| Formula | Space group | Method | Longitudinal elastic stiffness given to AMSET [GPa] |
|---|---|---|---|
| InAsSe | Pnma, orthorhombic | strained cells' stresses (r²SCAN+rVV10) | 40 |
| MgCu₂GeSe₄ | I4̄2m, tetragonal | strained cells' stresses (r²SCAN) | 97 |